Simulation summary

| compound | space group | functional | volume scaling exponent of the magnetic moment | bulk modulus [GPa] |
|---|---|---|---|---|
| tetragonal Ni<sub>5</sub>Pt<sub>3</sub> | P4/mmm, #123 | DFT (r2SCAN) | 1.33 | 224 |
| LaSc2Ag | P4/mmm | DFT (r2SCAN) | 0.35 | 49.9 |
| tetragonal MnFe<sub>2</sub>Zn | P4/mmm, #123 | DFT (r2SCAN) | 0.56 | 125 |
| monoclinic Y<sub>4</sub>Co<sub>4</sub>In | C2/m, #12 | DFT (r2SCAN) | 1.87 | 73.5 |
| cubic CrGe | P2<sub>1</sub>3, #198 | DFT (r2SCAN) | 1.73 | 74.2 |
| monoclinic CoNb<sub>4</sub>C<sub>2</sub>S<sub>4</sub> | P2/m, #10 | DFT (r2SCAN) | 1.39 | 128 |
| tetragonal Mn<sub>2</sub>FeNiN | P4/mmm, #123 | DFT (r2SCAN) | 0.48 | 169 |
| L21 GdAg<sub>2</sub>In | - | DFT (r2SCAN) | 0.05 | 82.5 |
| cubic CoRhGaAl | F-43m, #216 | DFT (r2SCAN) | 2.30 | 186 |
| tetragonal Cr<sub>3</sub>MnGa<sub>2</sub> | P4mm, #99 | DFT (r2SCAN) | 1.25 | 89.4 |
| orthorhombic TiCrSb | Pnma, #62 | DFT (r2SCAN) | 1.37 | 92.8 |
| tetragonal Zr<sub>3</sub>MnIr<sub>2</sub> | P4/mmm, #123 | DFT (r2SCAN) | 1.20 | 145 |